Calculated properties

crystal & symmetry & system & theory & remark & result \\
\hline
Al2 In1 Se3 & C2/m, no. 12 & - & MS0 & doubtful: it includes the strain energy of another functional's geometry & formation energy -0.72 eV per atom \\
(010) Cu2 Hf1 S4 Tl2 surface & C2/m, no. 12 & slab thickness = 3.7 Å & DFT-HSE06 & - & electron affinity 4.13 eV \\